DFT results

Calculations on Cl on the O site neighboring C on the O site in monoclinic gallium(III) oxide (charge 0, spin 1/2, on the O site with 3 Ga at a mean 1.91 Å and the O site with 4 Ga at a mean 2.01 Å, about Cs symmetry, nucleus: Cl with 3 Ga at 2.21 to 2.49 Å, part of the defect, 2.92 Å from the atom with the most spin) with PBEsol on HSE06 geometries (remark: this charge is never the stable one; the isotropic part lacks core polarization; in a test radical the isotropic part was over 25% off the all-electron value) yield an isotropic hyperfine parameter A_iso of chlorine-35 of 1.28 MHz and a ³⁵Cl dipolar hyperfine constant T (A∥ = a_iso + 2T) of 3.15 MHz.